DFT results

r2SCAN+rVV10 run on SrSn3Te4 (P4/mmm), (111) surface finished: E_surf = 0.35 J m-2
r2SCAN run on Cs3LaV2O8 (P-3m1), (01-11) surface finished: E_surf = 0.41 J m-2
r2SCAN run on NdCu3S3 (P-31m), (0001) surface finished: E_surf = 0.43 J m-2
RPBE run on Pd2AuBi(331) surface (Fm-3m) finished: E_surf = 0.60 J m-2
r2SCAN run on Li2BeGeO4 (I-4), (100) surface finished: E_surf = 1.47 J m-2
r2SCAN run on Ca4Ni4Ge3(010) surface (Cmcm), spin polarization neglected finished: E_surf = 0.88 J m-2
r2SCAN run on ScRh16Pt7(010) surface (Cm) finished: E_surf = 2.41 J m-2
r2SCAN run on Ni5Si(131) surface (Cmmm) finished: E_surf = 2.05 J m-2
r2SCAN run on Ba2MoO4(001) surface (I4/mmm) finished: E_surf = 0.51 J m-2
r2SCAN run on gamma-Ca2SiO4(112) surface (Pnma) finished: E_surf = 1.19 J m-2
r2SCAN run on Er2Al(101) surface (Pnma) finished: E_surf = 1.25 J m-2
r2SCAN run on La2NiAl6Si4 (R-3m), (0001) surface, no spin finished: E_surf = 0.98 J m-2
r2SCAN run on Ti4V3Mn5 (Amm2), (110) surface finished: E_surf = 2.27 J m-2
r2SCAN run on K3CuS2 (R-3c), (21-31) surface (remark: may be polar) finished: E_surf = 0.37 J m-2
r2SCAN run on La7MnTa8O8N16(10-1) surface (P1) finished: E_surf = 1.50 J m-2
r2SCAN run on Sr23PdNb4O32(100) surface (Cm) (remark: may be polar) finished: E_surf = 0.64 J m-2